compound, case, method, remark, stretching force constant between Nb and N (the nearest N) [eV/Å²], stretching force constant between Nb and N (the 2nd to 3rd nearest N) [eV/Å²], stretching force constant between Nb and N (the 4th nearest N) [eV/Å²]
wurtzite GaN, "Nb-on-Ga substitution, +1 charge state with 1 unpaired e⁻", DFT (PBEsol), "from a small supercell, whose images affect the defect strongly; sensitive to a small gap between the defect's levels", 13.6, 11.4, 10.5